Computed values

compound  case  theory  remark  Bader charge of the Ti atom [e]  total Bader charge of the ligands [e]  outward displacement of the Ti atom [Å]  length of the Ti atom's shortest bond to the surface [Å]  number of the Ti atom's remaining bonds to the surface
bare (110) surface of rutile TiO2  top Ti atom (originally bonded to 5 O) carrying 1 tfac (the surface has 1 H on its O atoms; tfac = trifluoroacetylacetonate), 1.15 nm² cell  r2SCAN+rVV10  sensitive to the slab's thickness  2.39  -0.61  0.19  1.93  5